HSE06 run on V_O with added S near the a-HfO2/a-In2O3 interface, at a depth of 6.5 Å in amorphous In2O3 from interface 1 (remark: one site in one model; one charge is only metastable; the glass itself may hold the carrier; this method missed its lab check) finished: transition level above valence band of amorphous In2O3 (+2/+1) = 2.10 eV